DFT results

| Compound | Case | Method | Remark | Result |
|---|---|---|---|---|
| the gas-phase reaction MoCpMe(CO)3 → MoCp(CO)3 + Me | - | PBE0-D3(BJ) | - | bond dissociation enthalpy at 298 K 187.0 kJ/mol; reaction entropy at 298 K and 1 bar 170 J/(mol K) |
| the gas-phase reaction TiCl3(NCO) → TiCl3 + NCO | - | CCSD(T)//PBE0-D3(BJ) | not checked against measurements | bond dissociation enthalpy at 298 K 393.3 kJ/mol |
| gas-phase reaction AsH2(NCO) → AsH2 + NCO | - | CCSD(T)//PBE0-D3(BJ) | not checked against measurements | bond dissociation enthalpy at 298 K 304.5 kJ/mol |
| gas-phase reaction SbMe2 → SbMe + Me | - | ωB97M(2)//PBE0-D3(BJ) | - | bond dissociation enthalpy at 298 K 228.0 kJ/mol |
| gas-phase reaction InCl2(NEt2) → InCl2 + NEt2 | - | r2SCAN-D4//PBE0-D3(BJ) | not checked against measurements | bond dissociation enthalpy at 298 K 203.6 kJ/mol |
| gas-phase reaction Hf(NMe2)2(OH)2 → Hf(NMe2)(OH)2 + NMe2 | - | ωB97M(2)//PBE0-D3(BJ) | not checked against measurements | bond dissociation enthalpy at 298 K 379.5 kJ/mol |
| the gas-phase reaction COF2 → CF2 + O | - | r2SCAN-D4//PBE0-D3(BJ) | not checked against measurements | bond dissociation enthalpy at 298 K 680.1 kJ/mol |
| the gas-phase reaction SnMe(OH)3 → Sn(OH)3 + Me | - | PBE0-D3(BJ) | - | bond dissociation enthalpy at 298 K 278.5 kJ/mol; reaction entropy at 298 K and 1 bar 163 J/(mol K) |
| gas-phase reaction SiF4(OMe2) → SiF4 + Me2O | - | CCSD(T)//PBE0-D3(BJ) | not checked against measurements; a ligand is only loosely held | bond dissociation enthalpy at 298 K 18.8 kJ/mol |
| gas-phase reaction Ir(hfac)(CO)2 → Ir(CO)2 + hfac | hfac: hexafluoroacetylacetonato | ωB97M(2)//PBE0-D3(BJ) | not checked against measurements; spin-orbit coupling is treated only roughly | bond dissociation enthalpy at 298 K 472.2 kJ/mol |
| gas-phase reaction SbH2(SiMe3) → SbH2 + SiMe3 | - | PBE0-D3(BJ) | - | bond dissociation enthalpy at 298 K 251.6 kJ/mol; reaction entropy at 298 K and 1 bar 156 J/(mol K) |
| gas-phase reaction ZnMe(OSiH3) → Zn(OSiH3) + Me | - | CCSD(T)//PBE0-D3(BJ) | the same calculation in ωB97M-V missed its lab check | bond dissociation enthalpy at 298 K 330.2 kJ/mol |
| the gas-phase reaction ReCp(C2H4)(CO)2 → ReCp(CO)2 + C2H4 | - | ωB97M(2)//PBE0-D3(BJ) | not checked against measurements | bond dissociation enthalpy at 298 K 230.8 kJ/mol |
| gas-phase reaction ZnH(iBu) → ZnH + iBu | - | CCSD(T)//PBE0-D3(BJ) | the same calculation in ωB97M-V missed its lab check | bond dissociation enthalpy at 298 K 311.2 kJ/mol |
| the gas-phase reaction SiMe3(iPr-amd) → SiMe3 + iPr-amd | iPr-amd: N,N'-diisopropylacetamidinato | ωB97M(2)//PBE0-D3(BJ) | not checked against measurements | bond dissociation enthalpy at 298 K 392.3 kJ/mol |
| gas-phase reaction Pb(OH)3 → Pb(OH)2 + OH | - | ωB97M-V//PBE0-D3(BJ) | not checked against measurements | bond dissociation enthalpy at 298 K 86.9 kJ/mol; Gibbs energy of reaction at 298 K and 1 bar 50 kJ/mol; Gibbs energy of reaction at 500 K and 1 bar 24 kJ/mol; Gibbs energy of reaction at 700 K and 1 bar -2 kJ/mol |